1. amorphous In-Ga-Zn-O (In:Ga:Zn = 1:1:4), O atom (bonded to 1 In and 3 Zn; 3.59 Å from the defect) at an O vacancy holding one H (charge -1; as H on metal; the missing O was bonded to 1 In, 1 Ga and 1 Zn; nearest metals Ga at 2.0 Å, In at 2.1 Å, Zn at 2.4 Å, In at 3.2 Å and Zn at 3.5 Å): LAK on r2SCAN geometries (remark: such values missed their lab check; a learned potential made the glass; it may ionize in a larger cell; metals trap two of the electrons, and in HSE06 such forms are almost never as stable as charge +1) C_Q (e²qQ/h) of ¹⁷O -2.23 MHz
2. C2H2 on (1×1)-H/Ru(0001), H at fcc sites, adsorbed as the whole molecule, 0.99 per square nanometre: RPBE (remark: not checked against measurements; at best metastable, as a reacted form is lower in r2SCAN+rVV10; a bond of the surface opens) adsorption energy E_ads (negative = exothermic) -0.82 eV
3. the gas-phase dissociation Se(NMe2)2 → Se(NMe2) + NMe2: ωB97M-V//ωB97X-D3(BJ) (remark: not checked against measurements) bond dissociation energy D_0 1.78 eV
4. Zn adatom on a free-standing 1T-PtSe2 monolayer containing a single top-layer Se vacancy, adsorbed from below: r2SCAN+rVV10 Bader partial charge of zinc 0.77 e, m_Hirshfeld(Zn) 0.00 Bohr magnetons, total spin magnetic moment 0 Bohr magnetons, shortest zinc–selenium distance 2.31 Å, shortest zinc–platinum distance 2.42 Å
5. gaseous GaMe3(NHMe2)⁺, doublet, cation of: (dimethylamine)trimethylgallium: ωB97X-D3(BJ) largest ∠C–Ga–N 108 °
6. thermal ALD cycle MoF6 / purge / H2 / purge for Mo on Mo(321), doses: 10 Pa for 2 s then 100 Pa for 10 s, with 5 s purges: a mean-field microkinetic model on optB88-vdW//rev-vdW-DF2 (worse than guessing on published processes) (remark: this model missed its lab check; every site acts as a step edge in the model; no growth of Mo; that may be false, as this functional puts deposition too far uphill) net number of Mo atoms deposited per unit area per cycle at 300 °C -0.077 atoms/nm²
7. ZnHBr → ZnH + Br (gas phase): PBE0-D3(BJ)//ωB97X-D3(BJ) (remark: not checked against measurements) bond dissociation energy D_0 4.02 eV
8. N on O's site in a stack of amorphous Al2O3 between W(110) electrodes, mixed Al/W site (1 Al, 3 W), 1.4 Å from the electrode's outermost plane at interface 1, 8.8×10¹³ cm⁻²: HSE06 (remark: one site in one model; only its sign was checked against measurements) ΔΦe, positive for increasing effective work function 0.08 eV
9. the gas-phase dissociative electron attachment e⁻ + MoO2H2 → Mo(O)H2 + O⁻: r2SCAN-D4//ωB97X-D3(BJ) (remark: not checked against measurements) thermochemical threshold Eth(0 K) 5.27 eV
10. (1,3-cyclohexadiene)(methylcyclopentadienyl)iridium adsorbed on hydroxylated α-Al2O3(0001), with 15.3 bridging OH per nm², adsorbed as the whole molecule, 0.73 per square nanometre: r2SCAN+rVV10 Q_Bader(adsorbate), net 0.00 e, E_vac(after adsorption) − E_vac(before adsorption) 0.15 eV
11. O at the coincidence interface of Mo(110) with Al-terminated α-Al2O3(0001), one solute atom per 0.77 nm², matched at 11:4 surface cells, rotated by 7.1°, Al2O3 strained by 2.4% and -3.9%: RPBE (remark: the same calculation in r2SCAN missed its lab check; an idealized interface, with no sites tried inside the Al2O3; the cell's two interfaces act on each other across the thin layer) free-surface minus interface segregation energy per solute atom (Rice-Wang, negative = embrittling), with the solute on the Al2O3 fracture surface 4.43 eV
12. Rh single atom on pristine 2D hexagonal bilayer SiO2, free-standing: r2SCAN+rVV10 (remark: not checked against measurements) barrier to cross the sheet from its landing position 0.25 eV, permeation barrier across the sheet, referenced to the lowest-energy site 0.31 eV
13. a-InGaZnO4 at a low density of 5.24 g/cm³, Ga atom (neighbours O at 1.94, 1.95, 2.00 and 2.00 Å; H at 1.69 Å; nearest metal Zn at 2.91 Å; 1.69 Å from the defect) at an O vacancy holding two H (charge +2; as one H on metal and a hydroxyl; the missing O was bonded to 2 Ga and 1 Zn; nearest metals Ga at 1.9 Å, Ga at 1.9 Å, Zn at 2.6 Å, In at 3.6 Å and Ga at 3.8 Å): r²SCAN (remark: not checked against measurements; a learned potential made the glass; without the cell's charged background, about 0.2 eV higher per unit of positive charge; with the core hole its sign may differ) Ga 1s binding energy shift in the initial-state approximation, relative to the Ga mean in the pristine film 0.70 eV, initial-state contribution to the Ga 1s binding energy shift, referenced to the same atom with no defect present 0.25 eV
14. non-crystalline Si3N4 with 4.3 surface NH2 and 4.3 surface NH per square nanometer, reaction N-H* + WOCl4 → N-WCl4(OH)*, simulation cell cross-section 1.16 nm²: optB88-vdW//r2SCAN+rVV10 (remark: r2SCAN+rVV10 missed its lab check on barriers; includes a surface proton's move; its edge-sharing tetrahedra may be unusually reactive; one patch of a glass that a learned potential made; other bonds change too; the slab has a lower form) activation barrier relative to the adsorbed state 1.36 eV
15. appearance of H⁺ from gaseous GaH(PH3) under electron impact (co-products: Ga(PH3) + 2 e⁻): B2GP-PLYP-D3(BJ)//ωB97X-D3(BJ) (remark: not checked against measurements) thermochemical threshold Eth(0 K) 16.29 eV
16. wurtzite AlN, substitutional Si impurity at the N site, charge 0, spin 1/2, about C1 symmetry, nucleus: Al with 4 N at 1.87 to 1.90 Å, 4.84 Å from the atom with the most spin, mean of 2 alike: HSE06 (remark: rough, as it's sensitive to the k-mesh; the isotropic part lacks core polarization) ²⁷Al isotropic hyperfine coupling constant 5.12 MHz, ²⁷Al dipolar hyperfine coupling b (A∥ = a_iso + 2b) 1.74 MHz
17. InMe3 adsorbed on hydroxylated bixbyite Y2O3(111), with 3.1 bridging OH per nm², adsorbed as the whole molecule, 0.52 per square nanometre: ωB97M-V//r2SCAN+rVV10 (remark: not checked against measurements) adsorption energy E_ads (negative = exothermic) -1.96 eV
18. [Hf(H3SiO4)(OH)3(H2O)2] in aqueous solution, distorted octahedral, singlet, ligand bound by 1 O, protonated at O ×3; ligand, in any protonation state: silicate: B3LYP-D4/C-PCM with no outer waters highest harmonic frequency 3863 1/cm
19. OH-terminated disordered RuO2 layer on Ru(0001) at 3.8 OH/nm², modelling native ruthenium oxide, reaction O-[C3H9Si]* + Hf(NMe2)4 → O-Hf(NMe2)3* + [C3H9Si]NMe2 (Hf(NMe2)4 = tetrakis(dimethylamido)hafnium) at a full inhibitor layer of (dimethylamino)trimethylsilane (bound by SiMe3(NMe2) + H* → SiC3H9* + C2H7N; 2.5 per nm²), less one molecule per cell,, 10 Pa gas pressure, 1.57 nm² cell: transition-state theory on optB88-vdW//r2SCAN+rVV10 (remark: not checked against measurements; from a constrained structure, not a true saddle; its electronic state is in doubt; one patch of a glass that a learned potential made; other bonds change too; the top may be a constrained point on the way into the layer; with estimated vibrations) log10 of the surface reaction rate constant relative to the adsorbed state, k in s⁻¹, T = 250 °C -15.2
20. decomposition of surface-bound CCCC to 2 surface-bound C2 fragments on the Rh(211) facet: optB88-vdW//rev-vdW-DF2 (remark: not checked against measurements) ΔE of reaction with adsorbates at infinite separation -0.75 eV
21. Cl2/MgO(100), clean surface, adsorbed as the whole molecule, 0.71 per square nanometre: HSE06-D3//r2SCAN+rVV10 (remark: not checked against measurements) adsorption energy E_ads (negative = exothermic) -0.67 eV
22. Si36O75H6 model of amorphous SiO2 with a 1:6 OH-to-Si ratio, reaction Si-OH + H2O → Si-OH + H2O of one molecule with one Si-OH bond, local environment of one typical 1.6 Å bond: 4 O around the attacked Si, 1 H and 1 Si on the leaving O, whose remaining bond makes 126° with that bond: r2SCAN+rVV10 (remark: the glass is a bond-switching model; other bonds change too) zero-point shift in the energy of the molecular precursor state at the bond (free gas and empty glass as reference) 0.15 eV
23. reaction CH3NCH2* → CH3NCH* + H* on Si-terminated ZrSi2(021) (axes c < a < b): rev-vdW-DF2 (remark: not checked against measurements) ΔE of reaction with adsorbates at infinite separation -0.29 eV
24. gaseous Zn(SiCl3), name: (trichlorosilyl)zinc: ωB97M-V//ωB97X-D3(BJ) (remark: not checked against measurements) ionization energy (adiabatic) 7.23 eV